{"formula": "tetragonal RhPd₃(100) surface", "sg": "I4/mmm", "case": "5.8 Å thin film", "xc": "HSE12s", "calculated VBM–CBM gap [eV]": 0.0}
{"formula": "TiZrTaSe6", "case": "sheet", "xc": "PBEsol", "work function φ [eV]": 5.1}
{"formula": "trigonal Fe₂Co₃Pd₃", "sg": "P3m1", "xc": "PBEsol", "formation energy [eV atom⁻¹]": 0.1}
{"formula": "tetragonal PdNi₃(110) surface", "sg": "P4/mmm", "case": "5.5 Å thin film", "xc": "r2SCAN", "remark": "doubtful: it includes the strain energy of another functional's geometry", "surface energy [J m⁻²]": 2.1}
{"formula": "monoclinic ScBi₃O₆(010) surface", "sg": "P2₁/c", "case": "6.2 Å thin film", "xc": "r2SCAN+rVV10", "electron affinity χ [eV]": 3.2}
{"formula": "HfWO5", "sg": "P1", "xc": "PBEsol", "remark": "doubtful: it relaxed to a cell whose proportions differ from the given one's by over 8%", "V/N [Å^3/atom]": 14}
{"formula": "triclinic InGa₆P₃As₄", "sg": "P1", "case": "P_As (q = 0) (site 4 of 4), 28-atom host supercell, chemical potentials taken from the elemental phases", "xc": "r2SCAN", "defect formation enthalpy ΔH_f [eV]": -0.1}
{"formula": "orthorhombic TiMo₃S₆Se₂", "sg": "Pmm2", "case": "Mo_Ti (q = 0), 48 atoms/cell", "xc": "HSE06+D3(BJ)", "electronic DOS in a window of about ±0.4 eV centered on the Fermi energy [states/eV per atom]": 0.156}
{"formula": "tetragonal SrRu₂GeAs", "sg": "I4mm", "xc": "PET-OMAD-S (machine-learned potential)", "modulus of rigidity (Hill average) [GPa]": 60.53, "E_VRH [GPa]": 149.4, "c11 [GPa]": 200.0, "c12 [GPa]": 62.71, "c13 [GPa]": 56.29, "c33 [GPa]": 119.4}
{"formula": "tetragonal PtNiSn₂", "sg": "P4mm", "xc": "r2SCAN", "electronic DOS in a window of about ±0.4 eV centered on the Fermi energy [states/eV per atom]": 0.348}
{"formula": "rhombohedral Pd₂₀Te₇", "sg": "R3̄", "case": "Cl_Te (12-fold site), substituted fraction x = 1/14", "xc": "PET-OMat-S (machine-learned potential)", "substitution energy [eV]": 1.4}
{"formula": "2H-SnS2", "sg": "P-3m1", "xc": "r2SCAN+D3(BJ)", "V/N [Å^3/atom]": 23}
{"formula": "trigonal PbSi₅Ge₆", "sg": "P3m1", "xc": "PBEsol", "electronic DOS in a window of about ±0.4 eV centered on the Fermi energy [states/eV per atom]": 0.183}
{"formula": "tetragonal MnNi₂Ga₃", "sg": "P4/mmm", "xc": "PBEsol", "compression modulus [GPa]": 167}
{"formula": "trigonal Rb₃HCl₂(112̄0) surface", "sg": "P3̄m1", "case": "9.0 Å thin film", "xc": "mBEEF", "electron affinity χ [eV]": 1.0}
{"formula": "tetragonal Ti₃VMn₄", "sg": "P4/mmm", "case": "neutral vanadium antisite on the titanium site (site 1 of 2), 32 atoms/cell", "xc": "HISS", "remark": "doubtful: the average over energy may be far from the value at the Fermi level itself, and can even change the other way", "electronic DOS in a window of about ±0.4 eV centered on the Fermi energy [states/eV per atom]": 0.843}
{"formula": "rhombohedral Mn₂AuN", "sg": "R3̄m", "xc": "PBEsol+DMFT", "largest lasting magnetic moment of any d shell in the paramagnetic regime [Bohr magnetons]": 2.744, "maximum short-time (τ = 0) d-shell moment [Bohr magnetons]": 3.151}
{"formula": "orthorhombic Sc₃Fe₄Ge₂Si₂", "sg": "Immm", "case": "V_Sc (q = 0) (6-fold site), 33 atoms/cell", "xc": "r2SCAN", "remark": "not the ground state", "electronic DOS in a window of about ±0.4 eV centered on the Fermi energy [states/eV per atom]": 0.575, "spin polarization near the Fermi level [%]": -30.77, "net spin magnetisation per cell [Bohr magnetons]": 26.99, "maximum local spin moment [Bohr magnetons]": 2.477}
{"formula": "PtAg3", "sg": "I4/mmm", "xc": "PBEsol", "lowest zone-centre optic mode frequency (negative when imaginary) [cm^-1]": 116.4}
{"formula": "orthorhombic Pd₆NiAl₂", "sg": "Fmmm", "xc": "SOGGA", "electronic DOS in a window of about ±0.2 eV centered on the Fermi energy [states/eV per atom]": 0.614}
{"formula": "monoclinic CuZnF₅", "sg": "C2/c", "case": "Cl_F (site 1 of 3), substituted fraction x = 1/20", "xc": "HSE06", "remark": "not the ground state", "a-axis length [angstrom]": 8.419, "length of lattice vector b [angstrom]": 6.210, "length of lattice vector c [angstrom]": 7.615, "average distance from the dopant site to its 3 nearest neighbors [angstrom]": 2.378, "relative change in mean atomic volume [%]": 5.424}
{"formula": "rhombohedral NaLi₂InF₆", "sg": "R3", "case": "Li_Na (q = 0), 40-atom host supercell, chemical potentials taken from the elemental phases", "xc": "HSE06", "remark": "doubtful: it includes the strain energy of another functional's geometry", "defect formation enthalpy ΔH_f [eV]": -0.2}
{"formula": "monoclinic scandium orthotantalate", "sg": "P2/m", "case": "atomically thin sheet, number of layers: 3", "xc": "r2SCAN+D3(BJ)", "absorbed-to-incident intensity ratio I_abs/I_0 at 589 nm (free-standing film) [%]": 0.000, "absorbed-to-incident intensity ratio I_abs/I_0 at 193 nm (free-standing film) [%]": 20.87}
{"formula": "monoclinic CoPt₄Cu₇", "sg": "P2/m", "xc": "PBEsol+DMFT", "largest lasting magnetic moment of any d shell in the paramagnetic regime [Bohr magnetons]": 1.498, "maximum short-time (τ = 0) d-shell moment [Bohr magnetons]": 1.837, "ratio of the quasiparticle effective mass to the band mass": 2.057}
{"formula": "Sc2S3", "sg": "Fddd", "case": "(010) surface, 7.7 Å film", "xc": "vdW-DF3-opt1", "IP [eV]": 5.7}
{"formula": "monoclinic Sr₃Au₂Sn₂", "sg": "C2/m", "case": "Au_Sn (q = 0), 28-atom host supercell, chemical potentials taken from the elemental phases", "xc": "r2SCAN+SOC", "remark": "doubtful: it includes the strain energy of another functional's geometry", "defect formation enthalpy ΔH_f [eV]": 0.2}
{"formula": "trigonal InGa₄Al₃Se₈", "sg": "P3m1", "case": "In_Ga (q = 0) (site 1 of 4), 64 atoms/cell", "xc": "r2SCAN+rVV10", "calculated maximum gap around the Fermi energy [eV]": 1.333, "calculated HOMO-LUMO gap [eV]": 1.333}
{"formula": "PdCu5", "sg": "Cmmm", "case": "(100) surface, 7.3 Å film", "xc": "HSE06", "calculated VBM–CBM gap [eV]": 0.0}
{"formula": "orthorhombic Hf₃Cu₄Si₄", "sg": "Immm", "xc": "PBEsol", "V/N [Å^3/atom]": 14}
{"formula": "triclinic MgAuF₅", "sg": "P1̄", "case": "V_Au (q = 0), 28 atoms/cell", "xc": "TM", "net spin magnetisation per cell [Bohr magnetons]": 1.001, "maximum local spin moment [Bohr magnetons]": 0.515}
{"formula": "MgSc₃In₂", "case": "thin film exposing the (110) face, ~8 Å thick", "xc": "LDA", "calculated VBM–CBM gap [eV]": 0.0}
{"formula": "Mg2Sc6N", "sg": "Fm-3m", "xc": "LDA", "electronic DOS in a window of about ±0.4 eV centered on the Fermi energy [states/eV per atom]": 1.131}